{"formula": "Pd3ZnIn2", "sg": "No. 123", "case": "(101) face, film thickness 9.0 Å", "xc": "HSE06", "work function [eV]": 4.17}
{"formula": "In5Ga2AsSb6", "sg": "No. 8", "case": "Al-on-Ga substitution (next to 1 As and 3 Sb), on 1 of 6 sublattice sites", "xc": "PBEsol", "calculated gap between filled and empty levels [eV]": 0.000}
{"formula": "Mg4Zn3", "sg": "No. 148", "case": "neutral B interstitial, supercell of 28 atoms, under zinc-rich conditions", "xc": "r²SCAN+rVV10", "remark": "doubtful", "defect formation energy [eV]": 1.72}
{"formula": "YGe", "sg": "No. 15", "case": "neutral C interstitial, supercell of 32 atoms", "xc": "HSE06", "density of states within about 0.4 eV of the Fermi level [states/eV per atom]": 0.450}
{"formula": "CoNi4", "sg": "No. 12", "case": "(100) face, film thickness 10.6 Å", "xc": "r²SCAN-L", "remark": "doubtful: it includes the strain energy of another functional's geometry", "surface energy [J/m2]": 2.33}
{"formula": "ScInMnSe3", "sg": "No. 63", "case": "(110) face, film thickness 11.1 Å", "xc": "PBEsol", "remark": "not the ground state", "net moment [μB/atom]": 0.79}
{"formula": "TiAgZn6", "sg": "No. 123", "case": "Mg-on-Ti substitution, on 1 of 4 sublattice sites", "xc": "HSEsol", "density of states within about 0.4 eV of the Fermi level [states/eV per atom]": 0.264}
{"formula": "orthorhombic beryllium silicon nitride", "sg": "No. 33", "xc": "HSE06", "calculated band gap [eV]": 6.51}
{"formula": "CaPSe3", "sg": "P21/c", "case": "(100) surface, 11.3 Å film", "xc": "HSE06", "calculated band gap [eV]": 2.97}
{"formula": "Ta4MoSSe9", "sg": "No. 8", "case": "Sb-on-Se substitution (site 9 of 9), on 1 of 27 sublattice sites", "xc": "HSE12", "density of states within about 0.4 eV of the Fermi level [states/eV per atom]": 0.505}
{"formula": "Sc3Zr", "sg": "No. 194", "case": "(0001) face, film thickness 10.1 Å", "xc": "PBEsol", "surface energy [J/m2]": 1.45}
{"formula": "Mg2ZnSSe2", "sg": "No. 36", "case": "(100) face, film thickness 18.5 Å", "xc": "TM", "calculated band gap [eV]": 2.77}